evGW0@PBEsol gives GaNbO4 [I-4] (+2% uniaxial strain along [110]) a computed Eg^dir of 7.322 eV.
PBEsol predicts that Al4SiO8 [C2/m] has a volume per atom of 9.6 Å³/atom.